DFT results

1. amorphous 2:1:2 indium-gallium-zinc oxide, O atom (of a hydroxyl; neighbours Ga at 2.00 Å (which has 5 O), In at 2.13 Å (5 O), In at 2.47 Å (5 O); H at 1.000 Å; 1.0 Å from the defect) at interstitial H (charge +1; as a hydroxyl; nearest metals Zn at 2.5 Å, Ga at 2.5 Å, Zn at 2.5 Å, In at 2.7 Å and In at 2.7 Å): r2SCAN with half a core hole (remark: such values missed their lab check; a learned potential made the glass; includes a lasting rearrangement of the glass) oxygen K-edge absorption threshold shift ΔE relative to the same atom in the absence of the defect 1.63 eV, O K-edge absorption centroid shift relative to the same atom without the defect 1.60 eV
2. amorphous Ga-Zn mixed oxide with a molar Ga-to-Zn ratio of 1:1, O atom (of a hydroxyl; neighbours Zn at 1.91 Å (which has 4 O), Zn at 1.99 Å (4 O), Ga at 2.35 Å (5 O); H at 0.993 Å; 0.99 Å from the defect) at interstitial H (charge +1; as a hydroxyl; nearest metals Zn at 2.2 Å, Zn at 2.5 Å, Ga at 2.7 Å, Zn at 2.7 Å and Ga at 2.8 Å): r2SCAN with half a core hole (remark: such values missed their lab check; a learned potential made the glass; includes a lasting rearrangement of the glass) oxygen K-edge absorption threshold shift ΔE relative to the same atom in the absence of the defect 1.64 eV, O K-edge absorption centroid shift relative to the same atom without the defect 1.04 eV
3. reduced-density amorphous InGaZnO4 (ρ = 5.53 g cm⁻³), O atom (of a hydroxyl; neighbours Ga at 1.95 Å (which has 4 O), Zn at 1.98 Å (4 O); H at 1.002 Å; 1.0 Å from the defect) at interstitial H (charge +1; as a hydroxyl; nearest metals Ga at 2.3 Å, Zn at 2.3 Å, Zn at 2.7 Å, Ga at 2.8 Å and In at 3.0 Å): r2SCAN with half a core hole (remark: such values missed their lab check; a learned potential made the glass) oxygen K-edge absorption threshold shift ΔE relative to the same atom in the absence of the defect 1.21 eV, O K-edge absorption centroid shift relative to the same atom without the defect 1.20 eV
4. amorphous In-Ga mixed oxide with a molar In-to-Ga ratio of 1:5, O atom (neighbours Ga at 1.86 Å (which has 4 O), Ga at 1.90 Å (4 O), Ga at 1.92 Å (4 O); 3.82 Å from the defect) at an O vacancy (charge +2; the missing O was bonded to 1 In and 2 Ga; nearest metals In at 1.9 Å, Ga at 2.0 Å, Ga at 2.6 Å, Ga at 2.7 Å and In at 3.3 Å): r2SCAN with a full core hole (remark: such values missed their lab check; a learned potential made the glass; includes a lasting rearrangement of the glass) oxygen K-edge absorption threshold shift ΔE relative to the same atom in the absence of the defect 0.65 eV, O K-edge absorption centroid shift relative to the same atom without the defect -0.16 eV
5. amorphous Ga-Zn mixed oxide with a molar Ga-to-Zn ratio of 1:2, O atom (neighbours Ga at 1.83 Å (which has 4 O), Zn at 1.88 Å (4 O), Zn at 1.92 Å (4 O); 3.75 Å from the defect) at an O vacancy (charge +2; the missing O was bonded to 1 Ga and 2 Zn; nearest metals Zn at 2.4 Å, Ga at 2.4 Å, Zn at 3.0 Å, Zn at 3.2 Å and Zn at 3.5 Å): LAK with a full core hole on r2SCAN geometries (remark: such values missed their lab check; a learned potential made the glass) oxygen K-edge absorption threshold shift ΔE relative to the same atom in the absence of the defect -0.55 eV, O K-edge absorption centroid shift relative to the same atom without the defect 0.13 eV
6. amorphous In-Ga-Zn oxide (In:Ga:Zn = 3:1:2), O atom (neighbours Ga at 1.88 Å (which has 4 O), In at 2.08 Å (5 O), Zn at 2.16 Å (4 O), In at 2.28 Å (6 O); 2.06 Å from the defect) at an O vacancy (charge +2; the missing O was bonded to 1 In, 1 Ga and 1 Zn; nearest metals Zn at 1.8 Å, Ga at 2.0 Å, In at 2.6 Å, In at 3.3 Å and In at 3.4 Å): r2SCAN with a full core hole (remark: such values missed their lab check; a learned potential made the glass; the structure isn't a minimum in HSE06) oxygen K-edge absorption threshold shift ΔE relative to the same atom in the absence of the defect -0.14 eV, O K-edge absorption centroid shift relative to the same atom without the defect -0.38 eV
7. amorphous Ga-Zn mixed oxide with a molar Ga-to-Zn ratio of 5:1, O atom (of a hydroxyl; neighbours Ga at 1.83 Å (which has 4 O), Ga at 2.06 Å (5 O); H at 0.973 Å; 0.97 Å from the defect) at interstitial H (charge +1; as a hydroxyl; nearest metals Ga at 2.4 Å, Zn at 2.6 Å, Ga at 2.6 Å, Zn at 3.1 Å and Ga at 3.1 Å): LAK with a full core hole on r2SCAN geometries (remark: such values missed their lab check; a learned potential made the glass; includes a lasting rearrangement of the glass) oxygen K-edge absorption threshold shift ΔE relative to the same atom in the absence of the defect 1.52 eV, O K-edge absorption centroid shift relative to the same atom without the defect 1.08 eV
8. amorphous 1:1:2 indium-gallium-zinc oxide, O atom (of a hydroxyl; neighbours Ga at 1.90 Å (which has 4 O), Zn at 2.07 Å (5 O); H at 0.978 Å; 0.98 Å from the defect) at interstitial H (charge +1; as a hydroxyl; nearest metals Ga at 2.4 Å, Zn at 2.6 Å, Zn at 2.8 Å, Ga at 2.8 Å and In at 3.0 Å): r2SCAN with a full core hole (remark: such values missed their lab check; a learned potential made the glass) oxygen K-edge absorption threshold shift ΔE relative to the same atom in the absence of the defect 2.23 eV, O K-edge absorption centroid shift relative to the same atom without the defect 0.82 eV
9. amorphous In-Zn oxide (In:Zn = 1:2), O atom (of a hydroxyl; neighbours In at 2.15 Å (which has 6 O), In at 2.16 Å (5 O); H at 1.005 Å; 1.01 Å from the defect) at interstitial H (charge +1; as a hydroxyl; nearest metals Zn at 2.2 Å, In at 2.5 Å, In at 2.7 Å, Zn at 2.8 Å and Zn at 2.9 Å): r2SCAN with half a core hole (remark: such values missed their lab check; a learned potential made the glass) oxygen K-edge absorption threshold shift ΔE relative to the same atom in the absence of the defect 1.74 eV, O K-edge absorption centroid shift relative to the same atom without the defect 1.31 eV
10. amorphous 1:3:2 indium-gallium-zinc oxide, O atom (neighbours Zn at 1.89 Å (which has 3 O), Zn at 1.96 Å (4 O), Zn at 2.00 Å (4 O), Zn at 2.10 Å (4 O); 2.46 Å from the defect) at an O vacancy (charge +2; the missing O was bonded to 1 In, 1 Ga and 2 Zn; nearest metals Ga at 1.9 Å, Zn at 2.3 Å, Zn at 2.3 Å, In at 2.8 Å and Zn at 3.4 Å): r2SCAN with half a core hole (remark: such values missed their lab check; a learned potential made the glass) oxygen K-edge absorption threshold shift ΔE relative to the same atom in the absence of the defect -0.10 eV, O K-edge absorption centroid shift relative to the same atom without the defect -0.48 eV
11. amorphous In-Ga mixed oxide with a molar In-to-Ga ratio of 2:1, O atom (neighbours Ga at 1.93 Å (which has 6 O), Ga at 2.02 Å (5 O), In at 2.22 Å (6 O), In at 2.23 Å (6 O); 3.0 Å from the defect) at an O vacancy (charge +2; the missing O was bonded to 2 In and 1 Ga; nearest metals Ga at 2.0 Å, In at 2.2 Å, In at 2.6 Å, In at 3.0 Å and Ga at 3.4 Å): r2SCAN with half a core hole (remark: such values missed their lab check; a learned potential made the glass) oxygen K-edge absorption threshold shift ΔE relative to the same atom in the absence of the defect -0.29 eV, O K-edge absorption centroid shift relative to the same atom without the defect 0.23 eV
12. amorphous In-Ga-Zn oxide (In:Ga:Zn = 5:1:3), O atom (neighbours Zn at 1.92 Å (which has 4 O), In at 2.06 Å (5 O), In at 2.18 Å (5 O), In at 2.59 Å (4 O); 3.6 Å from the defect) at an O vacancy (charge 0; the missing O was bonded to 2 In, 1 Ga and 1 Zn; nearest metals In at 1.7 Å, In at 1.9 Å, Zn at 2.6 Å, Ga at 3.2 Å and Ga at 3.3 Å): r2SCAN with half a core hole (remark: such values missed their lab check; a learned potential made the glass) oxygen K-edge absorption threshold shift ΔE relative to the same atom in the absence of the defect -0.92 eV, O K-edge absorption centroid shift relative to the same atom without the defect 0.10 eV
13. amorphous In-Ga oxide (In:Ga = 1:2), O atom (neighbours Ga at 1.88 Å (which has 4 O), Ga at 1.93 Å (4 O), In at 2.12 Å (6 O); 2.1 Å from the defect) at an O vacancy (charge +2; the missing O was bonded to 3 In and 1 Ga; nearest metals Ga at 2.3 Å, In at 2.3 Å, In at 2.4 Å, In at 2.7 Å and Ga at 2.9 Å): LAK with a full core hole on r2SCAN geometries (remark: such values missed their lab check; a learned potential made the glass) oxygen K-edge absorption threshold shift ΔE relative to the same atom in the absence of the defect -0.31 eV, O K-edge absorption centroid shift relative to the same atom without the defect -0.29 eV
14. amorphous 3:1:1 indium-gallium-zinc oxide, O atom (of a hydroxyl; neighbours In at 2.27 Å (which has 5 O), In at 2.28 Å (5 O), In at 2.29 Å (6 O); H at 0.967 Å; 0.97 Å from the defect) at interstitial H (charge +1; as a hydroxyl; nearest metals In at 2.5 Å, Ga at 2.6 Å, In at 2.7 Å, In at 2.7 Å and In at 2.7 Å): LAK with a full core hole on r2SCAN geometries (remark: such values missed their lab check; a learned potential made the glass) oxygen K-edge absorption threshold shift ΔE relative to the same atom in the absence of the defect 2.23 eV, O K-edge absorption centroid shift relative to the same atom without the defect 0.92 eV
15. amorphous In-Ga-Zn oxide (In:Ga:Zn = 4:1:1), O atom (neighbours In at 2.18 Å (which has 5 O), In at 2.26 Å (5 O), In at 2.31 Å (6 O), In at 2.35 Å (5 O); 2.15 Å from the defect) at an O vacancy (charge +2; the missing O was bonded to 2 In and 1 Zn; nearest metals Zn at 1.9 Å, In at 1.9 Å, In at 2.3 Å, In at 3.1 Å and In at 3.2 Å): r2SCAN with a full core hole (remark: such values missed their lab check; a learned potential made the glass) oxygen K-edge absorption threshold shift ΔE relative to the same atom in the absence of the defect 0.00 eV, O K-edge absorption centroid shift relative to the same atom without the defect -0.30 eV
16. amorphous In-Zn mixed oxide with a molar In-to-Zn ratio of 1:5, O atom (of a hydroxyl; neighbours Zn at 1.99 Å (which has 4 O), Zn at 2.07 Å (4 O), In at 2.17 Å (5 O); H at 1.022 Å; 1.02 Å from the defect) at interstitial H (charge +1; as a hydroxyl; nearest metals Zn at 2.4 Å, Zn at 2.5 Å, Zn at 2.5 Å, Zn at 2.6 Å and In at 2.7 Å): r2SCAN with a full core hole (remark: such values missed their lab check; a learned potential made the glass) oxygen K-edge absorption threshold shift ΔE relative to the same atom in the absence of the defect 1.49 eV, O K-edge absorption centroid shift relative to the same atom without the defect 1.24 eV
17. amorphous In-Zn mixed oxide with a molar In-to-Zn ratio of 1:3, O atom (neighbours Zn at 1.99 Å (which has 4 O), Zn at 2.00 Å (4 O), Zn at 2.06 Å (4 O), In at 2.20 Å (4 O); 2.74 Å from the defect) at an O vacancy (charge +2; the missing O was bonded to 1 In and 3 Zn; nearest metals Zn at 2.3 Å, Zn at 2.3 Å, Zn at 2.5 Å, In at 2.5 Å and Zn at 3.1 Å): LAK with a full core hole on r2SCAN geometries (remark: such values missed their lab check; a learned potential made the glass; includes a lasting rearrangement of the glass) oxygen K-edge absorption threshold shift ΔE relative to the same atom in the absence of the defect -0.34 eV, O K-edge absorption centroid shift relative to the same atom without the defect 0.07 eV
18. amorphous Ga-Zn mixed oxide with a molar Ga-to-Zn ratio of 1:5, O atom (neighbours Ga at 1.77 Å (which has 3 O), Zn at 1.96 Å (4 O), Zn at 2.02 Å (4 O); 1.86 Å from the defect) at an O vacancy (charge +2; the missing O was bonded to 1 Ga and 2 Zn; nearest metals Zn at 2.0 Å, Ga at 2.0 Å, Zn at 2.5 Å, Zn at 3.2 Å and Ga at 3.2 Å): r2SCAN with a full core hole (remark: such values missed their lab check; a learned potential made the glass) oxygen K-edge absorption threshold shift ΔE relative to the same atom in the absence of the defect -1.16 eV, O K-edge absorption centroid shift relative to the same atom without the defect 0.24 eV
19. amorphous 2:1:1 indium-gallium-zinc oxide, O atom (of a hydroxyl; neighbours Ga at 1.94 Å (which has 4 O), Zn at 2.19 Å (5 O), Zn at 2.31 Å (4 O); H at 0.973 Å; 0.97 Å from the defect) at interstitial H (charge +1; as a hydroxyl; nearest metals Zn at 2.4 Å, Ga at 2.5 Å, In at 2.7 Å, Zn at 2.8 Å and Ga at 3.1 Å): r2SCAN with a full core hole (remark: such values missed their lab check; a learned potential made the glass) oxygen K-edge absorption threshold shift ΔE relative to the same atom in the absence of the defect 1.73 eV, O K-edge absorption centroid shift relative to the same atom without the defect 0.71 eV
20. amorphous In-Zn mixed oxide with a molar In-to-Zn ratio of 5:1, O atom (neighbours In at 2.10 Å (which has 5 O), In at 2.12 Å (5 O), In at 2.30 Å (6 O), In at 2.31 Å (5 O); 2.43 Å from the defect) at an O vacancy (charge 0; the missing O was bonded to 4 In; nearest metals In at 1.9 Å, In at 2.3 Å, In at 2.5 Å, In at 2.7 Å and Zn at 3.1 Å): LAK with a full core hole on r2SCAN geometries (remark: such values missed their lab check; a learned potential made the glass; it may ionize in a larger cell) oxygen K-edge absorption threshold shift ΔE relative to the same atom in the absence of the defect -0.27 eV, O K-edge absorption centroid shift relative to the same atom without the defect -0.36 eV
21. amorphous 1:4:1 indium-gallium-zinc oxide, O atom (neighbours Ga at 1.91 Å (which has 5 O), Ga at 2.02 Å (4 O), In at 2.32 Å (6 O), In at 2.35 Å (6 O); 1.75 Å from the defect) at an O vacancy (charge +2; the missing O was bonded to 3 Ga; nearest metals Ga at 1.6 Å, Ga at 2.3 Å, Ga at 3.0 Å, Ga at 3.2 Å and Ga at 3.3 Å): r2SCAN with a full core hole (remark: such values missed their lab check; a learned potential made the glass; includes a lasting rearrangement of the glass) oxygen K-edge absorption threshold shift ΔE relative to the same atom in the absence of the defect -0.32 eV, O K-edge absorption centroid shift relative to the same atom without the defect -0.05 eV
22. amorphous 2:3:1 indium-gallium-zinc oxide, O atom (neighbours Ga at 1.96 Å (which has 5 O), Zn at 2.06 Å (5 O), In at 2.11 Å (5 O), In at 2.32 Å (5 O); 2.42 Å from the defect) at an O vacancy (charge +2; the missing O was bonded to 2 In, 1 Ga and 1 Zn; nearest metals In at 2.1 Å, Ga at 2.2 Å, In at 2.3 Å, Zn at 2.6 Å and In at 3.2 Å): r2SCAN with half a core hole (remark: such values missed their lab check; a learned potential made the glass) oxygen K-edge absorption threshold shift ΔE relative to the same atom in the absence of the defect -0.19 eV, O K-edge absorption centroid shift relative to the same atom without the defect -0.38 eV
23. amorphous 3:2:1 indium-gallium-zinc oxide, O atom (neighbours Ga at 1.83 Å (which has 4 O), Zn at 1.94 Å (4 O), In at 2.35 Å (6 O), In at 2.50 Å (6 O); 2.53 Å from the defect) at an O vacancy (charge +2; the missing O was bonded to 2 In and 1 Ga; nearest metals Ga at 2.3 Å, In at 2.5 Å, In at 2.6 Å, Zn at 2.9 Å and In at 3.1 Å): r2SCAN with half a core hole (remark: such values missed their lab check; a learned potential made the glass) oxygen K-edge absorption threshold shift ΔE relative to the same atom in the absence of the defect 0.04 eV, O K-edge absorption centroid shift relative to the same atom without the defect -0.25 eV
24. amorphous 2:1:3 indium-gallium-zinc oxide, O atom (of a hydroxyl; neighbours Zn at 1.98 Å (which has 4 O), In at 2.17 Å (6 O), Zn at 2.19 Å (5 O); H at 1.013 Å; 1.01 Å from the defect) at interstitial H (charge +1; as a hydroxyl; nearest metals Zn at 2.4 Å, Zn at 2.5 Å, In at 2.5 Å, Ga at 2.7 Å and In at 2.7 Å): r2SCAN with half a core hole (remark: such values missed their lab check; a learned potential made the glass; includes a lasting rearrangement of the glass) oxygen K-edge absorption threshold shift ΔE relative to the same atom in the absence of the defect 2.35 eV, O K-edge absorption centroid shift relative to the same atom without the defect 1.84 eV